Calculated properties

compound & functional & bulk elastic modulus [GPa] \\
\hline
1T-Gd$_2$CCl$_2$ & r2SCAN+rVV10 & 40 \\